Calculated properties

When the Si_N–V_N complex in β-trisilicon tetranitride (charge -1, spin 1/2, on the N site with 3 Si at a mean 1.74 Å and the N site with 3 Si at a mean 1.74 Å, about C1 symmetry, nucleus: N with 3 Si at 1.71 to 1.76 Å, 1.76 Å from the atom with the most spin) is calculated with HSE (remark: this charge is never the stable one), the principal ¹⁴N hyperfine value (smallest in size) is 4.52 MHz, the principal ¹⁴N hyperfine value (middle in size) is 4.78 MHz, the principal ¹⁴N hyperfine value (largest in size) is 8.06 MHz and the core-polarization part of the isotropic ¹⁴N hyperfine coupling is -0.74 MHz.

When Cu_Si in sinoite (disilicon dinitride oxide) (charge -1, spin 1, about C1 symmetry, nucleus: N with 2 Si at 1.68 to 1.69 Å and 1 Cu at 1.91 Å, 1.91 Å from the atom with the most spin) is calculated with HSE, the principal ¹⁴N hyperfine value (smallest in size) is 19.1 MHz, the principal ¹⁴N hyperfine value (middle in size) is 19.7 MHz, the principal ¹⁴N hyperfine value (largest in size) is 36.8 MHz and the core-polarization part of the isotropic ¹⁴N hyperfine coupling is -5.33 MHz.